Calculated properties

We ran HSE06 hybrid DFT on Ge on Zr's site next to N on O's site in monoclinic ZrO2 (space group P21/c) (charge 0, spin 1/2, on the O site with 3 Zr at a mean 2.09 Å, about C1 symmetry, nucleus: O with 1 Ge at 2.00 Å and 3 Zr at 2.18 to 2.34 Å, 2.9 Å from the atom with the most spin) (remark: this charge is never the stable one) and found that its isotropic ¹⁷O hyperfine constant A$_{iso}$ is -3.27 MHz, its ¹⁷O anisotropic hfi parameter (A∥ − a)/2 is -2.74 MHz, its ¹⁷O quadrupole coupling constant is -3.42 MHz, its asymmetry parameter of the electric-field-gradient (EFG) tensor is 0.23, its atomic spin population (Voronoi partitioning) is 0.014 electrons and its p-orbital spin population in the atom's PAW sphere is 0.011 electrons. We ran HSE06 hybrid DFT on Ti on Hf's site next to Zr on Hf's site in monoclinic HfO2 (space group P21/c) (charge -2, spin 1, about C1 symmetry, nucleus: O with 3 Hf at 2.09 to 2.21 Å and 1 Ti at 2.26 Å, 2.26 Å from the atom with the most spin) and found that its isotropic ¹⁷O hyperfine constant A$_{iso}$ is 1.29 MHz, its ¹⁷O anisotropic hfi parameter (A∥ − a)/2 is -1.24 MHz, its ¹⁷O quadrupole coupling constant is 0.39 MHz, its asymmetry parameter of the electric-field-gradient (EFG) tensor is 0.32, its atomic spin population (Voronoi partitioning) is 0.038 electrons and its p-orbital spin population in the atom's PAW sphere is 0.003 electrons. We ran DD-PBE0 on HSE06 geometries on the Hf-H pair (Hf$_\text{Al}$–H$_\text{i}$) in θ-Al$_{2}$O$_{3}$ (space group C2/m) (charge +1, spin 1/2, on the Al site with 6 O at a mean 1.93 Å, about Cs symmetry, nucleus: O with 2 Al at 1.77 to 1.82 Å and 1 Hf at 2.02 Å, 2.4 Å from the atom with the most spin, mean of 2 alike) (remark: this charge is never the stable one) and found that its isotropic ¹⁷O hyperfine constant A$_{iso}$ is -44.1 MHz, its ¹⁷O anisotropic hfi parameter (A∥ − a)/2 is -9.87 MHz, its ¹⁷O quadrupole coupling constant is -1.83 MHz and its atomic spin population (Voronoi partitioning) is 0.066 electrons.